With PET-MAD-S 1.6 (machine-learned potential), we obtain for TiV2Si2C5 in P3m1 a formation energy of -0.17 eV/atom.
Calculations on Ti3RePd2 in P4/mmm with r2SCAN+rVV10 yield a formation energy of -0.55 eV/atom.
With BEEF-vdW, we obtain for Zr2TiTe6 in P-3m1 a formation energy of -0.80 eV/atom.
With GGA-PBEsol, we obtain for La2S3 in Pnma a formation energy of -2.25 eV/atom. In the lab, La2S3 (Pnma) shows a formation enthalpy of -1287 kJ/mol, or -2.668 eV/atom (orthorhombic).
Calculations on Ca3ZnAg2 in P4/mmm with MS2 yield a formation energy of -0.19 eV/atom.
With GGA-PBEsol, we obtain for Tl3SO4F in P-43m a formation energy of -1.38 eV/atom.
With GGA-PBEsol, we obtain for LiCaP in P63/mmc a formation energy of -1.04 eV/atom.
With MACE-MPA-0 (machine-learned potential), we obtain for K2LiInBr2Cl4 in P1 a formation energy of -1.64 eV/atom.
With DFT-LDA, we obtain for In2AlAs2Sb in P3m1 (remark: doubtful: it includes the strain energy of another functional's geometry) a formation energy of -0.17 eV/atom.
With PBEsol+D3(BJ), we obtain for Na3Ag3Sb2 in R-3m (remark: doubtful: it includes the strain energy of another functional's geometry) a formation energy of -0.18 eV/atom.
Calculations on ZrCuAg in I4mm with mBEEF yield a formation energy of -0.11 eV/atom.
With LAK, we obtain for KCP in Cc a formation energy of 0.38 eV/atom.